Y replacing Mg in magnesium oxide (charge state +1) was studied in r2SCAN, where its displacement of Y from the lattice site equals 0.00 Å. Within r2SCAN, Y replacing C in 3C-silicon carbide (#216) (q = +3, Y displaced from the lattice site after relaxation) is found to have a displacement of Y from the lattice site of 0.99 Å.